First-principles data

With r2SCAN with half a core hole, we obtain for an O atom (neighbours Ga at 1.85 Å (which has 4 O), Zn at 1.97 Å (5 O), In at 2.12 Å (5 O)) in amorphous InGaZnO<sub>4</sub> (pristine, quenched model 3, 1 eV broadening, energies calibrated against the measured ZnO peak) (remark: such values missed their lab check; a learned potential made the glass) an O K-edge XANES onset energy at σ = 0.25 Mb of 531.84 eV, an absorption-weighted mean photon energy ⟨E⟩ at the O K edge from 528 to 548 eV of 538.72 eV, an O K-edge NEXAFS peak position (1st of 3) of 534.8 eV, an O K-edge photoabsorption peak location (no. 2 of 3) of 539.9 eV and an O K-edge XAS peak energy E<sub>peak</sub> (3rd of 3) of 545.1 eV.